Simulation summary

crystal & space group & functional & calculated energy band gap [eV] \\
\hline
trigonal SrHgPaCl6 & No. 163 & HSE06 & 2.98 \\
francisite-type BiCu3O2(SeO3)2Br & - & HSE06 & 2.93 \\
CaEuCl4 & Cmmm & HSE06 & 3.58 \\
cubic LiScPtGe & No. 216 & HSE06 & 1.34 \\